First-principles data

## β-Mo2O8RbSm
r2SCAN shifted to the HSE06 gap results
refractive index at long wavelengths: 1.91
electronic permittivity: 3.67
refractive index at 589 nm: 1.96
birefringence at long wavelengths: 0.019
birefringence at 589 nm: 0.018
Abbe number: 30

## O5S2Tb2Ti2 [I4/mmm, no. 139]
r2SCAN shifted to the HSE06 gap results
refractive index at long wavelengths: 2.38
electronic permittivity: 5.68
refractive index at 589 nm: 2.51
birefringence at long wavelengths: 0.041
birefringence at 589 nm: 0.059
onset of direct absorption at 1 per μm: 2.77 eV

## BaHgOsO6 [C2]
r2SCAN shifted to the HSE06 gap results
refractive index at long wavelengths: 2.30
electronic permittivity: 5.29
refractive index at 589 nm: 2.60
birefringence at long wavelengths: 0.292
birefringence at 589 nm: 0.411
onset of direct absorption at 1 per μm: 2.47 eV

## C11H15ClN4O [P-1, no. 2]
r2SCAN+rVV10 shifted to the HSE06 gap results
refractive index at long wavelengths: 1.75
electronic permittivity: 3.05
refractive index at 589 nm: 1.80
birefringence at long wavelengths: 0.396
birefringence at 589 nm: 0.476
Abbe number: 18

## CuP15 [P-1, no. 2]
r2SCAN+rVV10 shifted to the HSE06 gap results
refractive index at long wavelengths: 3.31
electronic permittivity: 10.9
refractive index at 589 nm: 4.03
birefringence at long wavelengths: 0.365
birefringence at 589 nm: 0.790
onset of direct absorption at 1 per μm: 1.90 eV

## MnTh2Se5 [C2/c]
r2SCAN+rVV10 shifted to the HSE06 gap results
refractive index at long wavelengths: 2.92
electronic permittivity: 8.54
refractive index at 589 nm: 3.24
birefringence at long wavelengths: 0.079
birefringence at 589 nm: 0.120
onset of direct absorption at 1 per μm: 2.43 eV

## AgP2Se6Tm [P-31c, no. 163]
r2SCAN+rVV10 shifted to the HSE06 gap results
refractive index at long wavelengths: 2.66
electronic permittivity: 7.10
refractive index at 589 nm: 2.91
birefringence at long wavelengths: 0.296
birefringence at 589 nm: 0.382
onset of direct absorption at 1 per μm: 2.65 eV

## CaO12P4Tl2 [I-4, no. 82]
r2SCAN shifted to the HSE06 gap results
refractive index at long wavelengths: 1.74
electronic permittivity: 3.01
refractive index at 589 nm: 1.76
birefringence at long wavelengths: 0.050
birefringence at 589 nm: 0.058
Abbe number: 41